Q: What does r²SCAN give for Ba3Pb3V4O16 (R3)?
A: The density is 6.17 g/cm³ and the cohesive energy is 5.62 eV/atom.

Task: estimate the HSE06+D3 result for orthorhombic CaTaO₂N (P2₁2₁2₁, no. 19).
Answer: net moment 0.00 μB/atom

Task: estimate the r²SCAN result for Li2PtH2 (I4/mmm).
Answer: volume 9.9 Å³/atom

Q: What does optB86b-vdW give for tetragonal BiHgO₂Cl (P4/nmm, no. 129)?
A: The net moment is 0.00 μB/atom.

Task: estimate the r²SCAN result for orthorhombic ZrPtSn intermetallic (Pnma, no. 62).
Answer: density 11.16 g/cm³, energy above competing phases 287 meV/atom, cohesive energy 5.74 eV/atom and states at Fermi level 0.43 per eV per atom

Q: What does r²SCAN give for hexagonal calcium ruthenium boride (CaRu₃B₂) (P6/mmm, no. 191)?
A: The calculated band gap is 0.00 eV.

Task: estimate the r²SCAN result for orthorhombic Sr₂AlH₄(BH₄)₂Cl (C222₁, no. 20).
Answer: net moment 0.00 μB/atom

Q: What does G₀W₀@r2SCAN give for SrCaPb (Pnma) (start: r²SCAN)?
A: The least direct gap by G0W0 from r2SCAN is 0.81 eV and the excess of the least direct gap over the band gap by G0W0 from r2SCAN is 0.00 eV.

Q: What does GGA-PBE give for monoclinic Ca₂B₆O₁₁ (C2, no. 5)?
A: The net moment is 0.00 μB/atom.

Task: estimate the r2SCAN+U result for orthorhombic aluminum molybdenum oxide (AlMoO₄) (Cmmm, no. 65).
Answer: energy of formation -2.55 eV/atom

Task: estimate the r2SCAN+rVV10 result for trigonal radium magnesium chloride (RaMg₂Cl₆) (P-31m, no. 162).
Answer: net moment 0.00 μB/atom

Q: What does an optimally tuned hybrid (PBE-based) give for monoclinic Sn₅S₂I₆ (C2/m, no. 12)?
A: The tuned share of exact exchange at short range is 38.3 % and the spread of the Wannier function that it's tuned on is 2.60 Å².

Task: estimate the HSE06 result for RbInBr2 (R-3m).
Answer: calculated band gap 3.36 eV

Q: What does r2SCAN+U give for Rb2CuScF6 (I4/mmm) (no spin)?
A: The volume is 15.4 Å³/atom.

Task: estimate the PBE0 result for rhombohedral La₂ZnSiO₆ (R-3, no. 148).
Answer: calculated least direct gap 6.82 eV, density 6.92 g/cm³ and energy above competing phases 109 meV/atom

Q: What does r2SCAN+U give for tetragonal cesium vanadium oxide (Cs₂V₄O₉) (I-42d, no. 122)?
A: The energy above competing phases is -15 meV/atom.